Computed values

Calculations on FePZr (No. 62) with r²SCAN yield a spin polarisation of the current, negative for the minority spin of 0.0 %, a lowest plasma frequency of any direction of 1.78 eV, a highest plasma frequency of any direction of 2.06 eV, a resistivity times mean free path of 31.9 10⁻¹⁶ Ω m², a resistivity times mean free path, along the best axis of 29.4 10⁻¹⁶ Ω m² and a resistivity times mean free path, along the worst axis of 37.5 10⁻¹⁶ Ω m².
Calculations on SrBeF4 (Pna21) with r²SCAN yield a net magnetic moment of 0.00 μB/atom.